Simulation summary

TiNbGaC (space group P-6m2) / DFT (r2SCAN) / volume: 13.9 Å³ per atom